Simulation summary

Formula; Space group; System; Method; Remark; Result
AgZnAlSe3; P1; -; r²SCAN; -; bulk modulus B 60 GPa
SrMgAg2Ga2; -; (10-10)-oriented film, ~12 Å thick, outermost Ag replaced by Au; PBEsol; -; vacuum work function 4.28 eV
BaCaIrGa; R3m; (11-20) surface, 8.6 Å thick film; r²SCAN; -; "average nearest-neighbor distance ⟨dNN⟩ 2.706 Å; height difference between the highest and lowest nuclei in the film 7.133 Å; smallest interatomic separation 2.409 Å"
Ca2Cu2Si; C2/c; -; PBEsol; -; ΘD (elastic) 347.5 K
ordered Sn0.4375Ge0.125Si0.4375; P2; neutral point defect Sn_Ge, supercell size: 32 atoms, reference: pure elements; OFR2; doubtful: it includes the strain energy of another functional's geometry; formation enthalpy -0.02 eV
Mn3FeNi2; P4/mmm; (110) surface, 4.0 Å film; LDA+SOC; doubtful: it includes the strain energy of another functional's geometry; surface energy per unit area 2.70 J m-2
Li4Sr2AsPH2; Amm2; -; WC; -; bulk modulus B 41 GPa
BaNiGe2; R-3m; -; LDA; -; "mean density of states in a window of roughly ±0.2 eV centred on EF 0.438 states/eV per atom; average electron speed at the Fermi level 5.157 10⁵ m/s"
Na2PbCdCl6; R3; Ag substituting for Na (site 1 of 2), 1 in 8; r²SCAN; -; substitution energy E_sub 2.93 eV
Hf6RhSn2; P-62m; neutral point defect V_Sn, 27-atom supercell; PBEsol; -; mean density of states in a window of roughly ±0.4 eV centred on EF 0.895 states/eV per atom
HfNb4C3; P6_3/mmc; -; PET-MAD-S 1.6 (machine-learned potential); -; bulk modulus B 187 GPa
WMo2VTe8; P-6m2; neutral point defect H_i, supercell size: 36 atoms, reference: pure elements; MACE-MPA-0 (machine-learned potential); doubtful: it includes the strain energy of another functional's geometry; formation enthalpy -0.08 eV
Ti2Sn3S4Se6; Cm; -; r2SCAN+D3(BJ); doubtful; orientationally averaged effective hole mass (harmonic average) 0.393 m_0
TiHf2TaSe8; C2/m; -; rev-vdW-DF2; -; mean density of states in a window of roughly ±0.4 eV centred on EF 0.362 states/eV per atom
Rb3InI4; Cmmm; point defect Tl_Rb (site 1 of 2), substitution level 1/12; MS0; -; "calculated maximum gap around the Fermi energy 3.212 eV; calculated energy gap between occupied and unoccupied states 3.212 eV"
Li7TaO6; R3; point defect Ir_Ta, substitution level 1/4; r²SCAN; -; "net spin magnetisation per cell 2 μB; maximum local spin moment 0.988 μB"